scalar-relativistic PBE0 predicts that an isolated pair of neutral Co and Rh atoms (lowest electronic state found, classical scattering by the repulsive part of the potential, by centre-of-mass energy) (remark: not checked against measurements) has a momentum-transfer cross section (at 100 eV) of 3.73 Å², a momentum-transfer cross section (at 300 eV) of 2.40 Å², a momentum-transfer cross section (at 1000 eV) of 1.37 Å² and a momentum-transfer cross section (at 3000 eV) of 0.748 Å².
scalar-relativistic CCSD(T) predicts that the isolated neutral Au–Bi diatomic system (lowest electronic state found, classical scattering by the repulsive part of the potential, by centre-of-mass energy) (remark: not checked against measurements) has a momentum-transfer cross section (at 100 eV) of 6.25 Å² and a momentum-transfer cross section (at 300 eV) of 4.21 Å².
scalar-relativistic r2SCAN gives the isolated neutral Kr–Os diatomic system (lowest electronic state found, classical scattering by the repulsive part of the potential, by centre-of-mass energy) (remark: not checked against measurements) a momentum-transfer cross section (at 100 eV) of 4.97 Å², a momentum-transfer cross section (at 300 eV) of 3.23 Å², a momentum-transfer cross section (at 1000 eV) of 1.83 Å² and a momentum-transfer cross section (at 3000 eV) of 1.01 Å².
scalar-relativistic CCSD(T) predicts that the isolated neutral S–Cu diatomic system (lowest electronic state found, classical scattering by the repulsive part of the potential, by centre-of-mass energy) (remark: not checked against measurements) has a momentum-transfer cross section (at 100 eV) of 2.92 Å², a momentum-transfer cross section (at 300 eV) of 1.77 Å² and a momentum-transfer cross section (at 1000 eV) of 0.939 Å².
scalar-relativistic LDA predicts that an isolated pair of neutral Se and Nb atoms (lowest electronic state found, classical scattering by the repulsive part of the potential, by centre-of-mass energy) (remark: not checked against measurements) has a momentum-transfer cross section (at 100 eV) of 4.55 Å², a momentum-transfer cross section (at 300 eV) of 2.84 Å², a momentum-transfer cross section (at 1000 eV) of 1.51 Å² and a momentum-transfer cross section (at 3000 eV) of 0.807 Å².
scalar-relativistic CCSD(T) gives the isolated neutral Cl–Hf diatomic system (lowest electronic state found, classical scattering by the repulsive part of the potential, by centre-of-mass energy) (remark: not checked against measurements) a momentum-transfer cross section (at 100 eV) of 4.16 Å², a momentum-transfer cross section (at 300 eV) of 2.54 Å² and a momentum-transfer cross section (at 1000 eV) of 1.34 Å².
scalar-relativistic CCSD(T) gives the isolated neutral Cl–Se diatomic system (lowest electronic state found, classical scattering by the repulsive part of the potential, by centre-of-mass energy) (remark: not checked against measurements) a momentum-transfer cross section (at 100 eV) of 3.79 Å², a momentum-transfer cross section (at 300 eV) of 2.22 Å² and a momentum-transfer cross section (at 1000 eV) of 1.08 Å².
scalar-relativistic PBE0 predicts that the isolated neutral Co–Ta diatomic system (lowest electronic state found, classical scattering by the repulsive part of the potential, by centre-of-mass energy) (remark: not checked against measurements) has a momentum-transfer cross section (at 100 eV) of 3.86 Å², a momentum-transfer cross section (at 300 eV) of 2.58 Å², a momentum-transfer cross section (at 1000 eV) of 1.53 Å² and a momentum-transfer cross section (at 3000 eV) of 0.859 Å².
scalar-relativistic PBE0 predicts that the isolated neutral Fe–Xe diatomic system (lowest electronic state found, classical scattering by the repulsive part of the potential, by centre-of-mass energy) (remark: not checked against measurements) has a momentum-transfer cross section (at 100 eV) of 4.51 Å², a momentum-transfer cross section (at 300 eV) of 2.81 Å², a momentum-transfer cross section (at 1000 eV) of 1.52 Å² and a momentum-transfer cross section (at 3000 eV) of 0.799 Å².
scalar-relativistic CCSD(T) gives the isolated neutral Na–I diatomic system (lowest electronic state found, classical scattering by the repulsive part of the potential, by centre-of-mass energy) (remark: not checked against measurements) a momentum-transfer cross section (at 100 eV) of 3.72 Å², a momentum-transfer cross section (at 300 eV) of 2.23 Å² and a momentum-transfer cross section (at 1000 eV) of 1.11 Å².
scalar-relativistic Hartree-Fock predicts that the isolated neutral Xe–Pb diatomic system (lowest electronic state found, classical scattering by the repulsive part of the potential, by centre-of-mass energy) (remark: not checked against measurements) has a momentum-transfer cross section (at 100 eV) of 6.57 Å², a momentum-transfer cross section (at 300 eV) of 4.17 Å², a momentum-transfer cross section (at 1000 eV) of 2.41 Å² and a momentum-transfer cross section (at 3000 eV) of 1.33 Å².
scalar-relativistic PBE0 gives the isolated neutral Fe–I diatomic system (lowest electronic state found, classical scattering by the repulsive part of the potential, by centre-of-mass energy) (remark: not checked against measurements) a momentum-transfer cross section (at 100 eV) of 4.49 Å², a momentum-transfer cross section (at 300 eV) of 2.82 Å², a momentum-transfer cross section (at 1000 eV) of 1.51 Å² and a momentum-transfer cross section (at 3000 eV) of 0.795 Å².
scalar-relativistic r2SCAN predicts that the isolated neutral K–Tc diatomic system (lowest electronic state found, classical scattering by the repulsive part of the potential, by centre-of-mass energy) (remark: not checked against measurements) has a momentum-transfer cross section (at 100 eV) of 3.95 Å², a momentum-transfer cross section (at 300 eV) of 2.42 Å², a momentum-transfer cross section (at 1000 eV) of 1.29 Å² and a momentum-transfer cross section (at 3000 eV) of 0.630 Å².
scalar-relativistic r2SCAN gives an isolated pair of neutral H and Ir atoms (lowest electronic state found, classical scattering by the repulsive part of the potential, by centre-of-mass energy) (remark: not checked against measurements) a momentum-transfer cross section (at 100 eV) of 1.17 Å², a momentum-transfer cross section (at 300 eV) of 0.591 Å², a momentum-transfer cross section (at 1000 eV) of 0.231 Å² and a momentum-transfer cross section (at 3000 eV) of 0.0854 Å².
scalar-relativistic r2SCAN predicts that an isolated pair of neutral Ne and Y atoms (lowest electronic state found, classical scattering by the repulsive part of the potential, by centre-of-mass energy) (remark: not checked against measurements) has a momentum-transfer cross section (at 100 eV) of 3.12 Å², a momentum-transfer cross section (at 300 eV) of 1.78 Å², a momentum-transfer cross section (at 1000 eV) of 0.891 Å² and a momentum-transfer cross section (at 3000 eV) of 0.402 Å².
scalar-relativistic CCSD(T) predicts that the isolated neutral Se–I diatomic system (lowest electronic state found, classical scattering by the repulsive part of the potential, by centre-of-mass energy) (remark: not checked against measurements) has a momentum-transfer cross section (at 100 eV) of 5.20 Å² and a momentum-transfer cross section (at 300 eV) of 3.22 Å².
scalar-relativistic ωB97M-V gives the isolated neutral Ne–Tl diatomic system (lowest electronic state found, classical scattering by the repulsive part of the potential, by centre-of-mass energy) (remark: not checked against measurements) a momentum-transfer cross section (at 100 eV) of 3.77 Å², a momentum-transfer cross section (at 300 eV) of 2.25 Å², a momentum-transfer cross section (at 1000 eV) of 1.15 Å² and a momentum-transfer cross section (at 3000 eV) of 0.565 Å².
scalar-relativistic LDA predicts that an isolated pair of neutral Li and Cu atoms (lowest electronic state found, classical scattering by the repulsive part of the potential, by centre-of-mass energy) (remark: not checked against measurements) has a momentum-transfer cross section (at 100 eV) of 1.46 Å², a momentum-transfer cross section (at 300 eV) of 0.751 Å², a momentum-transfer cross section (at 1000 eV) of 0.307 Å² and a momentum-transfer cross section (at 3000 eV) of 0.119 Å².
scalar-relativistic Hartree-Fock predicts that the isolated neutral F–Ar diatomic system (lowest electronic state found, classical scattering by the repulsive part of the potential, by centre-of-mass energy) (remark: not checked against measurements) has a momentum-transfer cross section (at 100 eV) of 2.18 Å², a momentum-transfer cross section (at 300 eV) of 1.27 Å², a momentum-transfer cross section (at 1000 eV) of 0.577 Å² and a momentum-transfer cross section (at 3000 eV) of 0.229 Å².
scalar-relativistic ωB97M-V gives the isolated neutral Ca–Rh diatomic system (lowest electronic state found, classical scattering by the repulsive part of the potential, by centre-of-mass energy) (remark: not checked against measurements) a momentum-transfer cross section (at 100 eV) of 3.76 Å², a momentum-transfer cross section (at 300 eV) of 2.39 Å², a momentum-transfer cross section (at 1000 eV) of 1.33 Å² and a momentum-transfer cross section (at 3000 eV) of 0.664 Å².
scalar-relativistic MP2 predicts that the isolated neutral As–Te diatomic system (lowest electronic state found, classical scattering by the repulsive part of the potential, by centre-of-mass energy) (remark: not checked against measurements) has a momentum-transfer cross section (at 100 eV) of 4.87 Å² and a momentum-transfer cross section (at 300 eV) of 3.07 Å².
scalar-relativistic r2SCAN gives an isolated pair of neutral Mg and Mn atoms (lowest electronic state found, classical scattering by the repulsive part of the potential, by centre-of-mass energy) (remark: not checked against measurements) a momentum-transfer cross section (at 100 eV) of 2.95 Å², a momentum-transfer cross section (at 300 eV) of 1.64 Å², a momentum-transfer cross section (at 1000 eV) of 0.744 Å² and a momentum-transfer cross section (at 3000 eV) of 0.340 Å².
scalar-relativistic ωB97M-V gives the isolated neutral Se–W diatomic system (lowest electronic state found, classical scattering by the repulsive part of the potential, by centre-of-mass energy) (remark: not checked against measurements) a momentum-transfer cross section (at 100 eV) of 4.80 Å², a momentum-transfer cross section (at 300 eV) of 3.07 Å², a momentum-transfer cross section (at 1000 eV) of 1.73 Å² and a momentum-transfer cross section (at 3000 eV) of 0.967 Å².
scalar-relativistic r2SCAN gives the isolated neutral He–Cl diatomic system (lowest electronic state found, classical scattering by the repulsive part of the potential, by centre-of-mass energy) (remark: not checked against measurements) a momentum-transfer cross section (at 100 eV) of 1.12 Å², a momentum-transfer cross section (at 300 eV) of 0.536 Å², a momentum-transfer cross section (at 1000 eV) of 0.178 Å² and a momentum-transfer cross section (at 3000 eV) of 0.0514 Å².